First-principles data

Crystal; Symmetry; Case; Theory; Remark; Result
Cu6SnWS8; F-43m; interstitial S, in the growth that favours it most; r2SCAN with HSE06 band edges; further charges may be stable; "formation energy at the VBM for charge state 0 1.92 eV; formation energy at the VBM for charge state -1 3.57 eV"
β-Sr2SiO4; P21/c; Fe on Sr's site, site 4e at 0.31 0.16 0.08; r2SCAN with HSE06 band edges; -; "(2−/−) defect level above the top of the valence band 5.88 eV; (2−/−) defect level below the bottom of the conduction band 0.46 eV"
corundum-type V₂O₃(0001) slab; No. 167; terminated by V over 3 O; r2SCAN meta-GGA; -; Δz of surface V (positive away from the slab center) -0.52 Å
MnS₂; No. 58; neutral sulfur monovacancy (V_S), under sulfur-rich conditions; r2SCAN meta-GGA; -; E_form 0.7 eV
CaPdIn₄(100) slab; No. 63; terminated by CaPdIn₄ over CaPdIn₄; r2SCAN meta-GGA; -; surface energy γ 0.8 J/m²
4H-SiC; -; boron–phosphorus complex (B_C–P_C); r2SCAN meta-GGA; -; "Eb ((B_C-P_C) (q = +1) from B_C (q = 0) + P_C (q = +1), energy cost of separating the pair) 0.29 eV; Eb ((B_C-P_C) (q = 0) from B_C (q = -1) + P_C (q = +1), energy cost of separating the pair) 0.50 eV"
In4Sn3O12; P1; F on O's site, site 1a at 0.08 0.59 0.91, in the growth that favours it most; r2SCAN with HSE06 band edges; "further charges may be stable; Its formation energy is below zero at every Fermi level, so either the crystal takes up this defect in bulk, or a competing phase that would limit it isn't listed"; "formation energy at the VBM for charge state +1 -3.00 eV; formation energy at the VBM for charge state 0 -0.27 eV"
BaBiSbO₆; No. 163; oxygen monovacancy (V_O); r2SCAN with HSE06 band edges; further charges may be stable; "ZPL (e⁻ capture at q = +2) 1.79 eV; reorganization energy for electron capture by the q = +2 defect 1.10 eV; mean energy of the phonons coupled to electron capture by a center of charge +2 39 meV; Huang–Rhys factor (lower bound) for electron capture in the +2 charge state 28.2; classical barrier for nonradiative electron capture in the +2 charge state 0.11 eV; free-to-bound emission peak (radiative electron capture, initial q = +2) 0.69 eV"
HfZrO4; Pc; W on Hf's site next to a vacancy of O, an ordered alloy; HSE06 hybrid DFT; another spin is within 0.1 eV; total magnetization for charge state q = +2 0 Bohr magnetons
Ni2Zn3Ge; Fd-3m; (110) surface, ending in NiZn2 over Ge; r2SCAN meta-GGA; -; electron work function 4.5 eV
beta-Si3N4; P63/m; C on Si's site next to a vacancy of Si; PBE0; "C_Si–v_Si(-4) may not be converged; C_Si–v_Si can rearrange into a lower defect; v_Si(-4) may not be converged; v_Si can rearrange into a lower defect"; Eb ((C_Si-V_Si) (q = -4) from C_Si (q = 0) + V_Si (q = -4), energy cost of separating the pair) 0.96 eV
tetradymite-type Sb₂Te₂Se; No. 166; tellurium monovacancy (V_Te), at the chemical potential limit most favorable to the defect; r2SCAN+rVV10 with HSE06 band edges; further charges may be stable; midgap formation energy 1.34 eV
C-type Y₂O₃; -; magnesium at an interstitial site (Mgᵢ); HSE06 hybrid DFT; further charges may be stable; "ZPL position for hole capture by a center of charge +1 4.74 eV; structural relaxation energy after a defect of charge +1 captures a hole 1.24 eV; mean energy of the phonons coupled to hole capture by a centre of charge +1 50 meV; lower-bound estimate of the Huang–Rhys parameter S for hole trapping in charge state +1 24.7; classical barrier ΔEb for non-radiative hole capture in the +1 charge state 2.47 eV; peak emission energy Eem for hole capture at charge +1 (if radiative) 3.50 eV"
TaCoP; Pnma; neutral Co vacancy, Co-rich; r2SCAN meta-GGA; -; E_form 0.8 eV
monoclinic ZrO₂; -; aluminum–magnesium complex (Al_Zr–Mg_Zr); r2SCAN meta-GGA; "the host may rearrange around Al_Zr–Mg_Zr(+1); the host may rearrange around Al_Zr–Mg_Zr(0)"; (0/+) defect level above the top of the valence band -0.14 eV
SrSnV₂O₈; No. 15; oxygen monovacancy (v_O), Wyckoff position 8f (0.23, 0.23, 0.21); r2SCAN with HSE06 band edges; -; "(+/2+) defect level above the top of the valence band 2.71 eV; (+/2+) defect level below the bottom of the conduction band 2.14 eV; (0/+) defect level above the top of the valence band 3.24 eV; (0/+) defect level below the bottom of the conduction band 1.61 eV; (−/0) defect level above the top of the valence band 3.87 eV; (−/0) defect level below the bottom of the conduction band 0.99 eV"
AsSe₂(110) slab; No. 12; terminated by As over AsSe, from the bulk band edges; HSE06 hybrid DFT; -; E_vac − E_VBM 5.1 eV
Ag₂ZnSiO₄(100) slab; No. 82; terminated by O over O and Ag₂ZnSi, from the bulk band edges; r2SCAN meta-GGA; -; electron affinity 5.8 eV
ilmenite-type ZnTiO₃(101̄4) slab; No. 148; terminated by O over 2 O; r2SCAN meta-GGA; -; Δz of surface O (positive away from the slab center) -0.05 Å
CdSnP₂ chalcopyrite; -; phosphorus monovacancy (V_P); r2SCAN+rVV10 with HSE06 band edges; -; "ZPL (e⁻ capture at q = +1) 0.68 eV; reorganization energy for electron capture by the q = +1 defect 0.19 eV; mean energy of the phonons coupled to electron capture by a center of charge +1 22 meV; Huang–Rhys factor (lower bound) for electron capture in the +1 charge state 8.4; classical barrier for nonradiative electron capture in the +1 charge state 0.33 eV; free-to-bound emission peak (radiative electron capture, initial q = +1) 0.49 eV"
BaSr2ZnO4; Cmcm; (130) surface, ending in half a plane of Zn over Ba, from the bulk band edges; r2SCAN meta-GGA; -; electron affinity 0.5 eV
(SrₓCa₁₋ₓ)₂CuO₃ (x = 0.25); No. 71; randomly substituted solid solution; r2SCAN meta-GGA; -; "mean nearest-neighbour Sr–O distance 2.54 Å; mean nearest-neighbour Ca–O distance 2.47 Å"
3R-AgNiO₂(101̄1) slab; -; terminated by Ag over O; r2SCAN meta-GGA; -; electron work function 4.8 eV
AgPdGaO₄(110) slab; No. 74; terminated by a half-occupied layer of Ag over 2 O, from the bulk band edges; r2SCAN meta-GGA; -; electron affinity 5.2 eV
BiSe₂; No. 12; substitutional chlorine impurity at the selenium site (Cl_Se), 4i site at (0.35, 0, 0.39), under the growth conditions most favorable for the defect; r2SCAN+rVV10 with HSE06 band edges; -; midgap formation energy 0.35 eV
TiSe5; Cmcm; neutral Ti vacancy, Ti-rich; r2SCAN+rVV10; -; "formation energy before relaxation 6.55 eV; ΔM_net 0.0 Bohr magnetons"
t-Te; -; hydrogen at an interstitial site (Hᵢ), at the chemical potential limit most favorable to the defect; r2SCAN+rVV10 with HSE06 band edges; further charges may be stable; "formation energy at the VBM for charge state +1 1.33 eV; formation energy at the VBM for charge state 0 1.80 eV; formation energy at the VBM for charge state -1 2.27 eV"
alpha-Ti(101̄1) slab; -; terminated by Ti over Ti; r2SCAN meta-GGA; -; tensile surface stress τ averaged over in-plane directions 1.2 N/m
ordered ZnSe₀.₅S₀.₅; No. 156; sulfur monovacancy (V_S); r2SCAN with HSE06 band edges; -; "(0/2+) defect level above the top of the valence band 1.25 eV; (0/2+) defect level below the bottom of the conduction band 1.41 eV"
ZnGa₄As₄S(112̄0) slab; No. 160; terminated by ZnGa₄As₄S over ZnGa₄As₄S; r2SCAN meta-GGA; -; tensile surface stress τ averaged over in-plane directions 0.5 N/m
cubic antiperovskite Ca₃GeO(210) slab; -; terminated by a half-occupied layer of CaGe over Ca₂O; r2SCAN meta-GGA; -; "Δz of surface Ge (positive away from the slab center) -0.39 Å; Δz of surface Ca (positive away from the slab center) -0.40 Å"
zincite (ZnO); -; substitutional silicon impurity at the zinc site (Si_Zn); HSE06 hybrid DFT; shallow levels aren't counted; q (only stable state) 2 e